Calculated properties

PBEsol gives wurtzite BeSe in P63mc a V/N of 16.9 Å³ per atom.
Tersoff (force field) gives SiGe in R-3m (+1.5% uniaxial strain along [0001]) a strain energy per atom of 2.412 meV/atom and a uniaxial stress (tension positive) of 2.412 GPa.
PBE+D3(BJ) gives In6Se5S in Cm an effective mass of electrons of 0.08 m₀.
LDA predicts that CsCl-type AlPd has a D(E) averaged from about 0.2 eV below to about 0.2 eV above E_F of 0.316 states/eV per atom and a Fermi-surface average of v_F of 9.928 10⁵ m/s.
revPBE+D3(BJ) gives Ge2Si5C5 in Cm (at a pressure of 8 GPa) (remark: doubtful: the cells may differ in a second way, such as a distortion that only some of them made, so their differences needn't come from the stated change) a D(E) averaged from about 0.4 eV below to about 0.4 eV above E_F of 0.257 states/eV per atom.
SCAN gives MoPtSe4 in P-6m2 (at 1.5 GPa) a D(E) averaged from about 0.2 eV below to about 0.2 eV above E_F of 0.513 states/eV per atom.
PBEsol predicts that Sr2AsF in P4/mmm has a lattice constant a of 4.998 Å, a c lattice constant of 4.079 Å, a D_calc of 4.387 g/cm^3, an avg. NN distance r_NN of 2.681 Å, a shortest As–X distance (X in the first shell) of 3.226 Å and a longest As bond length in the first coordination shell of 3.226 Å.
PBE gives ZnSnSeTe in R3m a D_calc of 4.973 g/cm^3, an avg. NN distance r_NN of 2.683 Å and a lattice constant a of 4.129 Å.